| formula | space group | case | theory | remark | result |
|---|---|---|---|---|---|
| ZnGa2GeN4 | I-42m, no. 121 | - | HSE06 with spin-orbit coupling where it matters, at 300 K | - | m*_DOS,h (HSE06) 1.27 mₑ |
| Cr3B4 | Immm, no. 71 | - | DFT (PBEsol) | - | magnetization M 0.00 Bohr magnetons per atom |
| Zn2SiTe4 | I-42m, no. 121 | - | r2SCAN meta-GGA | no self-trapped carrier was found | self-trapping energy for holes 0.00 eV |
| Ta5VC6 | C2/m, no. 12 | - | DFT (PBEsol) | - | V/N 10.6 Å³ per atom |
| Li4Cr3Ti3V2O16 | Cm, no. 8 | - | r2SCAN meta-GGA | - | site magnetic moment (max.) 2.36 μ_B; saturation magnetisation μ_0M_s 0.25 T; energy advantage of parallel spin alignment over the best alternative arrangement -3 meV per magnetic atom |
| AgInGeS4 | I-4, no. 82 | - | HSE06 hybrid DFT | - | computed E_gap 2.63 eV |
| ZrTa3C4 | I4/mmm, no. 139 | - | r2SCAN meta-GGA | - | bulk modulus K 312 GPa |
| TiSn9O20 | C2/m | - | r2SCAN meta-GGA | - | density ρ 6.67 g/cc; ΔE vs. competing phases 11 meV/atom; cohesive energy 5.03 eV/atom |
| Au32TeS15 | P-43m | (110) surface | r2SCAN meta-GGA | - | E_surf 0.43 J/m2 |
| Li2NiSnO4 | I-4m2, no. 119 | - | r2SCAN meta-GGA | - | enthalpy of formation -1.83 eV/atom |
| BaVN2 | P4/nmm, no. 129 | - | r2SCAN meta-GGA | - | magnetization M 0.00 Bohr magnetons per atom |
| BiPt2O4 | I41/a, no. 88 | - | HSE06 with spin-orbit coupling | - | Eg(HSE06) − Eg(HSE06+SOC) 0.00 eV |